* a-InGaZnO (In:Ga:Zn = 4:2:3), O atom (bonded to 3 In at 2.05 to 2.12 Å), pristine, quenched model 6: LAK on r²SCAN geometries (remark: such values missed their lab check; a learned potential made the glass) quadrupole coupling C_Q of ¹⁷O 5.83 MHz